First-principles data

- LuScO3 [P21/m]: PBEsol harmonic mean of the directional hole effective masses 1.015 m_e
- Cd3Zn2S3Se2 [R3m]: LDA harmonic mean of the directional hole effective masses 0.224 m_e
- InGa3Al4P8 [R3m]: r2SCAN harmonic mean of the directional hole effective masses 0.404 m_e
- K3TaS2Se2 [Fmm2]: PBEsol harmonic mean of the directional hole effective masses 1.041 m_e, Hill-averaged shear modulus GH 6.79 GPa, Hill Young's modulus EH 18.03 GPa, Poisson's ratio νH in the Hill approximation 0.327, polycrystalline longitudinal sound velocity 2.715 km/s